Computed values

formula, space group, functional, remark, highest zone-center phonon [cm⁻¹]
IrNiGe2, Pmc21, PET-OMat-S (machine-learned potential), without LO-TO splitting, 260